DFT results

Formula & Space group & Theory & Remark & Magnetic moment per atom [μ_B/atom] \\
\hline
Mn3IrH & Pmm2 & DFT-r2SCAN & - & 0.00 \\
SrCdGeS4 & Ama2 & DFT-r2SCAN & - & 0.00 \\
LiBe$_2$FeO$_4$ & No. 166 & r2SCAN+U & the magnetic order is undecided & 0.62 \\
CaRuF$_5$ & No. 15 & DFT-PBE & - & 0.14 \\
LuRuGe & No. 189 & DFT-r2SCAN & - & 0.00 \\
Cs$_2$NiCl$_5$ & No. 123 & r2SCAN+U+rVV10 & - & 0.00 \\
MnInAlSe$_4$ & No. 82 & r2SCAN+rVV10 & - & 0.00 \\
NaLiFe2Te4 & I-42m & r2SCAN+rVV10 & - & 0.00 \\